Calculated properties

1. CdClI in P2/m: rev-vdW-DF2 energy difference ΔE with respect to the C2/m ordered configuration 4.033 meV atom⁻¹
2. Ba₂Pd₆GeAs in R3̄m: DFT-HSE06 cell volume per atom 21.9 Å³ per atom